| Formula | Space group | Theory | Result | lab value |
|---|---|---|---|---|
| C28H22N8O6 | P-1 | r²SCAN+rVV10 | theoretical minimum direct energy gap 3.07 eV | - |
| C14H11ClN4O2S | P-1 | DFT-HSE06 | theoretical minimum direct energy gap 2.97 eV; theoretical band gap in the presence of spin-orbit coupling 2.95 eV | - |
| Ag4P3Se4 | P-1 | DFT-HSE06 | theoretical minimum direct energy gap 2.04 eV; theoretical band gap in the presence of spin-orbit coupling 1.90 eV | - |
| Rb3ScCr2S6 | C2/m | DFT-HSE06 | theoretical minimum direct energy gap 2.80 eV | - |
| SrSe3 | Pc | DFT-HSE06 | theoretical minimum direct energy gap 1.31 eV; theoretical band gap in the presence of spin-orbit coupling 1.26 eV | - |
| double perovskite Ba2ScNbO6 | - | DFT-HSE06 | theoretical minimum direct energy gap 4.23 eV; theoretical band gap in the presence of spin-orbit coupling 4.20 eV | - |
| Rb2Ag(CO3)2 | C2/m | DFT-HSE06 | theoretical minimum direct energy gap 1.82 eV | - |
| 51R-carborundum | - | DFT-HSE06 | theoretical minimum direct energy gap 4.10 eV; theoretical band gap in the presence of spin-orbit coupling 2.88 eV | SiC (3C, F-43m): smallest direct gap 6.0 eV (298 K); SiC (hexagonal, P63mc): band gap 2.86 eV (single crystal) |